DFT results

With HSE06 on r2SCAN geometries, we obtain for an O atom (bonded to 2 In, 1 Ga and 1 Zn; 3.06 Å from the defect) at an O vacancy holding one H (charge -1; as H on metal; the missing O was bonded to 1 In, 2 Ga and 1 Zn; nearest metals Ga at 1.8 Å, Ga at 2.2 Å, In at 2.5 Å, Ga at 3.0 Å and Zn at 3.2 Å) in amorphous phase of In-Ga-Zn-O with 3:2:1 cation stoichiometry (remark: such values missed their lab check; a learned potential made the glass; it may ionize in a larger cell; metals trap two of the electrons, and in HSE06 such forms are almost never as stable as charge +1; includes a lasting rearrangement of the glass) a nuclear quadrupole coupling constant C_Q of ¹⁷O of 3.18 MHz. Calculations on an O atom (bonded to 1 In, 1 Ga and 2 Zn at 1.90 to 2.20 Å) in amorphous phase of In-Ga-Zn-O with 3:1:1 cation stoichiometry (pristine, quenched model 5) with LAK on r2SCAN geometries (remark: such values missed their lab check; a learned potential made the glass) yield a nuclear quadrupole coupling constant C_Q of ¹⁷O of -1.45 MHz. Calculations on an O atom (bonded to 1 Ga and 3 Zn; 3.57 Å from the defect) at an O vacancy holding one H (charge -1; as H on metal; the missing O was bonded to 2 Ga and 1 Zn; nearest metals Ga at 1.6 Å, Zn at 2.0 Å, Ga at 2.9 Å, Zn at 3.0 Å and Zn at 3.3 Å) in amorphous ternary oxide containing gallium and zinc in a mole ratio of 1 to 5 with r2SCAN (remark: such values missed their lab check; a learned potential made the glass; metals trap two of the electrons, and in HSE06 such forms are almost never as stable as charge +1) yield a nuclear quadrupole coupling constant C_Q of ¹⁷O of -2.79 MHz and a η (EFG) of 0.60. With LAK on r2SCAN geometries, we obtain for an O atom (bonded to 1 Ga and 2 Zn; 3.66 Å from the defect) at an O vacancy (charge 0; the missing O was bonded to 2 Ga and 1 Zn; nearest metals Zn at 1.5 Å, Ga at 1.9 Å, Ga at 2.4 Å, Zn at 3.2 Å and Zn at 3.4 Å) in amorphous ternary oxide containing gallium and zinc in a mole ratio of 1 to 2 (remark: such values missed their lab check; a learned potential made the glass) a nuclear quadrupole coupling constant C_Q of ¹⁷O of 4.96 MHz.